Simulation summary

Na3Tl3Ga2N6 [P-6]; WC (remark: doubtful: it includes the strain energy of another functional's geometry); formation energy 0.43 eV per atom
CdH4K2 [I4/mmm]; LDA; formation energy -0.24 eV per atom
HfO6PtSr2 [Fm-3m]; r2SCAN; formation energy -2.75 eV per atom
HgLiRbTe2 [I-4m2]; LDA; formation energy -0.78 eV per atom
La3PbTe4 [Cmmm]; PBEsol; formation energy -1.22 eV per atom
Al2As2In3Sb3 [R3m]; PBEsol; formation energy -0.11 eV per atom
NaO5PSn [C2/c]; r2SCAN; formation energy -2.28 eV per atom
Sc2Ag2Cu2MgIn [P-4m2]; PET-MAD-S 1.6 (machine-learned potential); formation energy -0.26 eV per atom
Hf2S5TaTe [Cm]; RPA@r²SCAN; formation energy -1.44 eV per atom
MgRu3Ta8 [P4/mmm]; PBEsol; formation energy -0.08 eV per atom
MgTiCdGa [Pmmm]; HSE06 (remark: doubtful: it includes the strain energy of another functional's geometry); formation energy -0.16 eV per atom
ScTe3 [Cmcm]; rev-vdW-DF2; formation energy -0.72 eV per atom
VPt3Zn2 [P4/mmm]; OFR2 (remark: doubtful: it includes the strain energy of another functional's geometry); formation energy -0.57 eV per atom
CdSn4Te5 [I4]; MS0 (remark: doubtful: it includes the strain energy of another functional's geometry); formation energy -0.25 eV per atom
BaMnP2V [F222]; PBEsol (remark: not the ground state); formation energy -0.84 eV per atom
Hf2MnRh [P4/mmm]; RPA@r²SCAN; formation energy -0.60 eV per atom
Au4BiSbSn2 [P2]; r2SCAN (remark: doubtful: it includes the strain energy of another functional's geometry); formation energy -0.04 eV per atom
BrInSe [P3m1]; SCAN (remark: doubtful: it includes the strain energy of another functional's geometry); formation energy -0.84 eV per atom
H5InK2 [P4/mmm]; PBEsol; formation energy -0.07 eV per atom
Ir3SrZn2 [P6/mmm]; SevenNet-0 (machine-learned potential); formation energy -0.22 eV per atom
InLa4STe2 [I4/mmm]; PET-OMat-S (machine-learned potential); formation energy -1.40 eV per atom
CoFe2Ni [P4/mmm]; PBEsol; formation energy 0.04 eV per atom
Rh2Co [C2/m]; r2SCAN; formation energy 0.01 eV per atom
AlLiNi2 [P4/mmm]; SevenNet-l3i5 (machine-learned potential); formation energy -0.38 eV per atom